Calculated properties

HSE06 on r²SCAN geometries predicts that an O atom (neighbours Ga at 1.85 Å (which has 4 O), Ga at 1.86 Å (3 O), In at 2.13 Å (6 O); 2.84 Å from the defect) at an O vacancy (charge +1; the missing O was bonded to 1 Ga and 3 Zn; nearest metals Ga at 1.6 Å, Zn at 2.0 Å, Zn at 2.1 Å, Zn at 2.3 Å and Zn at 3.3 Å) in amorphous mixed oxide of indium, gallium and zinc in the atomic proportions 1:1:2 (remark: not checked against measurements; a learned potential made the glass; this form is never the stable one in HSE06) has an isotropic component of the ¹⁷O hyperfine tensor of -35.2 MHz, a smallest-magnitude ¹⁷O A-tensor principal component of -25.3 MHz, a ¹⁷O hyperfine principal value (intermediate in magnitude) of -25.5 MHz and a ¹⁷O hyperfine tensor eigenvalue of greatest magnitude of -54.9 MHz.
DFT (r2SCAN) gives an O atom (neighbours Ga at 1.85 Å (which has 3 O), Ga at 1.86 Å (4 O), Zn at 2.08 Å (4 O); 2.98 Å from the defect) at an O vacancy (charge +1; the missing O was bonded to 2 Ga and 2 Zn; nearest metals Ga at 1.9 Å, Zn at 2.4 Å, Zn at 2.4 Å, Ga at 2.7 Å and Ga at 3.5 Å) in amorphous mixed oxide of indium, gallium and zinc in the atomic proportions 1:3:6 (remark: not checked against measurements; a learned potential made the glass; this form is never the stable one in HSE06) an isotropic component of the ¹⁷O hyperfine tensor of -55.7 MHz, a smallest-magnitude ¹⁷O A-tensor principal component of -43.2 MHz, a ¹⁷O hyperfine principal value (intermediate in magnitude) of -43.9 MHz and a ¹⁷O hyperfine tensor eigenvalue of greatest magnitude of -80.1 MHz.